[DFT-r2SCAN] tetragonal Fe3Co7 (P4/mmm): volume = 11.2 Å³ per atom
[DFT-r2SCAN] tetragonal V8Ni (I4/mmm): share of the positive part of the expansion at 300 K that modes with a negative Grüneisen parameter cancel, by r2SCAN = 0.00 %, mean linear thermal expansion at 300 K in the full quasi-harmonic approximation by r2SCAN = 8.1 10⁻⁶/K, mismatch between 21 × 10⁻⁶/K and the mean linear thermal expansion at 300 K by r2SCAN = 13.1 10⁻⁶/K